Simulation summary

The reaction O-H* + Ru(PhEt)(Et-chd) → O-Ru(Et-chd)(PhEt·H)* (Ru(PhEt)(Et-chd) = (1-ethyl-1,4-cyclohexadiene)(ethylbenzene)ruthenium) on model SiOCH: methylated a-SiO₂, 2.8 Si-CH₃ nm⁻², 1.4 OH nm⁻² (1.45 nm² cell, gas at 10 Pa) was studied in transition-state theory on rev-vdW-DF2//r2SCAN+rVV10 (remark: this method missed its lab check on sticking probabilities; a lower path may exist; one patch of a glass that a learned potential made; the slab may have a lower form; with estimated vibrations), where its log10(k/s⁻¹) from the adsorbed state at 250 °C equals 0.1. Within transition-state theory on HSE06-D3(BJ)//r2SCAN+rVV10, the reaction N-H* + MoCl5 → N-MoCl4* + HCl at a full inhibitor layer of octylphosphonic acid (bound by OctPO3H2 + NH2* → PC8H18O3* + NH3; 4.3 per nm²) on amorphous Si3N4 with 4.3 NH2 and 4.3 NH per nm² (1.16 nm² cell, gas at 10 Pa) (remark: not checked against measurements; from a constrained structure, not a true saddle; its edge-sharing tetrahedra may be unusually reactive; one patch of a glass that a learned potential made; other bonds change too; the slab has a lower form; with estimated vibrations) is found to have a log10(k/s⁻¹) from the adsorbed state at 400 °C of -23.1.